- La2SnS4 (space group Cc): HSE06 with spin-orbit coupling difference between the direct and fundamental band gaps (HSE06+SOC) 0.05 eV, HSE06 band gap reduction due to spin-orbit coupling 0.06 eV